First-principles data

We ran DFT (PBEsol) on a nanosheet of Mo<sub>4</sub>S<sub>6</sub>TeSe and found that its mixing energy relative to isostructural Mo<sub>2</sub>S<sub>3</sub>Se and Mo<sub>2</sub>S<sub>3</sub>Te sheets is 1.914 meV atom⁻¹.